First-principles data

According to transition-state theory on r²SCAN+rVV10, the reaction SiPh(OMe)3 → SiPh(OMe)2* + OMe* (SiPh(OMe)3 = trimethoxy(phenyl)silane) on clean (100)-oriented TiN surface (in-plane cell area 1.16 nm², pressure of the gas 10 Pa) (remark: this method missed its lab check on sticking probabilities; crowded by its periodic images) has a lg(A/s⁻¹) for the forward reaction of the adsorbed reactant, T = 250 °C of 14.6 and a common logarithm of the forward reaction rate coefficient (per second, from the adsorbed state) at 250 °C of 3.9. At the transition-state theory on r²SCAN+rVV10 level, the reaction [CH3O3S]* + HfCp(NMe2)3 → NMe2* + [CH3O3S]Hf(C5H5)(NMe2)2 (HfCp(NMe2)3 = (cyclopentadienyl)tris(dimethylamido)hafnium) at a full inhibitor layer of methanesulfonic acid (bound by MeSO3H + NH2* → CH3SO3* + NH3; 3.4 per nm²), less one molecule per cell, on amorphous Si3N4 film surface with NH2 and NH site densities of 4.3 and 4.3 nm⁻², respectively (in-plane cell area 1.16 nm², pressure of the gas 10 Pa) (remark: not checked against measurements; a higher saddle may lie on the way; an unconfirmed saddle; its edge-sharing tetrahedra may be unusually reactive; one patch of a glass that a learned potential made; the slab has a lower form; with estimated vibrations) shows a lg(A/s⁻¹) for the forward reaction of the adsorbed reactant, T = 250 °C of 11.0 and a common logarithm of the forward reaction rate coefficient (per second, from the adsorbed state) at 250 °C of -19.5. According to transition-state theory on r²SCAN+rVV10, the reaction O-H* + RuO4 → O-RuO3(OH)* at a full inhibitor layer of benzotriazole (bound by benzotriazole + OH* → C6H4N3* + H2O; 2.1 per nm²) on amorphous SiO2 with 4.1 OH per nm² (1.45 nm² cell, gas at 10 Pa) (remark: not checked against measurements; one patch of a glass that a learned potential made; the slab has a lower form; with estimated vibrations) has a lg(A/s⁻¹) for the forward reaction of the adsorbed reactant, T = 250 °C of 11.2 and a common logarithm of the forward reaction rate coefficient (per second, from the adsorbed state) at 250 °C of -2.0. According to transition-state theory on r²SCAN+rVV10, the reaction WF6 → WF5* + F* at a full inhibitor layer of aniline (bound by aniline + OH* → C6H6N* + H2O; 4.5 per nm²), less one molecule per cell, on amorphous Al2O3 with 7.2 OH/nm² (in-plane cell area 1.11 nm², pressure of the gas 10 Pa) (remark: not checked against measurements; an unconfirmed saddle; one patch of a glass that a learned potential made; the slab has a lower form; with estimated vibrations) has a lg(A/s⁻¹) for the forward reaction of the adsorbed reactant, T = 400 °C of 12.9 and a common logarithm of the forward reaction rate coefficient (per second, from the adsorbed state) at 400 °C of -0.1. At the transition-state theory on r²SCAN+rVV10 level, the reaction [C5H7O2]* + Hf(NMe2)4 → NMe2* + [C5H7O2]Hf(NMe2)3* (Hf(NMe2)4 = tetrakis(dimethylamido)hafnium) at a full inhibitor layer of acetylacetone (enol) (bound by Hacac + OH* → C5H7O2* + H2O; 3.3 per nm²), less one molecule per cell, on amorphous HfO2 with 6.7 OH/nm² (in-plane cell area 1.19 nm², pressure of the gas 10 Pa) (remark: not checked against measurements; from a constrained structure, not a true saddle; one patch of a glass that a learned potential made; the constraint may raise the top; with estimated vibrations) shows a lg(A/s⁻¹) for the forward reaction of the adsorbed reactant, T = 250 °C of 8.8 and a common logarithm of the forward reaction rate coefficient (per second, from the adsorbed state) at 250 °C of -8.8. According to transition-state theory on r²SCAN+rVV10, the reaction HfCp(OMe)3 → Hf(C5H5)(OMe)2* + OMe* (with one of the surface's OH pulled off it and onto the Hf; HfCp(OMe)3 = (cyclopentadienyl)trimethoxohafnium) on hydroxylated monoclinic ZrO2(-111), with 4.5 bridging OH per nm² (1.33 nm² cell, gas at 10 Pa) (remark: this method missed its lab check on sticking probabilities; includes a rearrangement of the surface; with estimated vibrations) has a lg(A/s⁻¹) for the forward reaction of the adsorbed reactant, T = 250 °C of 14.3 and a common logarithm of the forward reaction rate coefficient (per second, from the adsorbed state) at 250 °C of 3.6. According to transition-state theory on r²SCAN+rVV10, the reaction [C8H10N]* + Hf(NMe2)4 → NMe2* + [C8H10N]Hf(NMe2)3* (Hf(NMe2)4 = tetrakis(dimethylamido)hafnium) at a full inhibitor layer of N,N-dimethylaniline (bound by PhNMe2 → C8H10N* + ½ H2; 1.9 per nm²) on bare Ru(0001) (1.57 nm² cell, gas at 10 Pa) (remark: not checked against measurements; a structure isn't fully relaxed; from a constrained structure, not a true saddle; with estimated vibrations) has a lg(A/s⁻¹) for the forward reaction of the adsorbed reactant, T = 250 °C of 8.6 and a common logarithm of the forward reaction rate coefficient (per second, from the adsorbed state) at 250 °C of -28.2. At the transition-state theory on r²SCAN+rVV10 level, the reaction O-[C4H12NSi]* + Ru(EtCp)2 → O-Ru(EtCp)* + [C4H12NSi]EtCp (Ru(EtCp)2 = bis(ethylcyclopentadienyl)ruthenium) at a full inhibitor layer of bis(dimethylamino)dimethylsilane (bound by SiMe2(NMe2)2 + H* → SiC4H12N* + C2H7N; 1.4 per nm²) on Cu2O(100) with 5.6 bridging OH per nm² (a model of copper's native oxide) (1.43 nm² cell, gas at 10 Pa) (remark: not checked against measurements; from a constrained structure, not a true saddle; with estimated vibrations) shows a lg(A/s⁻¹) for the forward reaction of the adsorbed reactant, T = 250 °C of 13.0 and a common logarithm of the forward reaction rate coefficient (per second, from the adsorbed state) at 250 °C of -29.6. According to transition-state theory on r²SCAN+rVV10, the reaction O-[C5H13O2Si]* + MoO2Cl2 → O-MoOCl2(O[C5H13O2Si])* at a full inhibitor layer of trimethoxy(propyl)silane (bound by Si(nPr)(OMe)3 + H* → SiC5H13O2* + CH4O; 1.6 per nm²) on amorphous Ta2O5 with 4.7 OH/nm² (in-plane cell area 1.27 nm², pressure of the gas 10 Pa) (remark: not checked against measurements; one patch of a glass that a learned potential made; the slab has a lower form; with estimated vibrations) has a lg(A/s⁻¹) for the forward reaction of the adsorbed reactant, T = 400 °C of 13.2 and a common logarithm of the forward reaction rate coefficient (per second, from the adsorbed state) at 400 °C of 2.1. According to transition-state theory on r²SCAN+rVV10, the reaction [C4H10N]* + HfCp(NMe2)3 → NMe2* + [C4H10N]Hf(C5H5)(NMe2)2 (HfCp(NMe2)3 = (cyclopentadienyl)tris(dimethylamido)hafnium) at a full inhibitor layer of butylamine (bound by BuNH2 → C4H10N* + ½ H2; 6.1 per nm²), less one molecule per cell, on clean (110) surface of tungsten (in-plane cell area 1.48 nm², pressure of the gas 10 Pa) (remark: not checked against measurements; from a constrained structure, not a true saddle; with estimated vibrations) has a lg(A/s⁻¹) for the forward reaction of the adsorbed reactant, T = 250 °C of 8.2 and a common logarithm of the forward reaction rate coefficient (per second, from the adsorbed state) at 250 °C of -65.4. According to transition-state theory on r²SCAN+rVV10, the reaction Hf(NMe2)4 → C8H23HfN4* + H* (by C-H scission; Hf(NMe2)4 = tetrakis(dimethylamido)hafnium) at a full inhibitor layer of 1-octanethiol (bound by OctSH → C8H17S* + ½ H2; 6.1 per nm²) on bare Cu(111) (1.48 nm² cell, gas at 10 Pa) (remark: not checked against measurements; a structure isn't fully relaxed; a surface atom is drawn up, over an unknown barrier; from a constrained structure, not a true saddle; its electronic state is in doubt; with estimated vibrations) has a lg(A/s⁻¹) for the forward reaction of the adsorbed reactant, T = 250 °C of 9.9 and a common logarithm of the forward reaction rate coefficient (per second, from the adsorbed state) at 250 °C of -36.7. At the transition-state theory on r²SCAN+rVV10 level, the reaction Hf(NMe2)4 → Hf(NMe2)3* + NMe2* (Hf(NMe2)4 = tetrakis(dimethylamido)hafnium) at a full inhibitor layer of butanethiol (bound by BuSH → C4H9S* + ½ H2; 5.9 per nm²) on clean (110) surface of molybdenum (in-plane cell area 1.54 nm², pressure of the gas 10 Pa) (remark: not checked against measurements; a surface atom is drawn up, over an unknown barrier; from a constrained structure, not a true saddle; with estimated vibrations) shows a lg(A/s⁻¹) for the forward reaction of the adsorbed reactant, T = 250 °C of 9.0 and a common logarithm of the forward reaction rate coefficient (per second, from the adsorbed state) at 250 °C of -62.1. According to transition-state theory on r²SCAN+rVV10, the reaction [C4H9S]* + Ru(tmm)(CO)3 → [C4H9S]Ru(tmm)(CO)2* + CO (Ru(tmm)(CO)3 = tricarbonyl(trimethylenemethane)ruthenium) at a full inhibitor layer of butanethiol (bound by BuSH → C4H9S* + ½ H2; 6.1 per nm²) on clean (0001) surface of cobalt (in-plane cell area 1.47 nm², pressure of the gas 10 Pa) (remark: not checked against measurements; from a constrained structure, not a true saddle; with estimated vibrations) has a lg(A/s⁻¹) for the forward reaction of the adsorbed reactant, T = 250 °C of 12.5 and a common logarithm of the forward reaction rate coefficient (per second, from the adsorbed state) at 250 °C of -56.8.